Hf2WTiC4 [R3m], (11-20) surface, 4.7 Å film by r2SCAN => vacuum work function 3.88 eV